DFT results

* the transition state of the gas-phase ligand exchange Si(OCH3)4 + Zn(C2H5)2 → Si(CH2CH3)(OCH3)3 + Zn(C2H5)(CH3O), singlet path: ωB97X-D3(BJ) Zn-O distance (forming bond) 2.21 Å, Zn-O Mayer bond order (forming bond) 0.19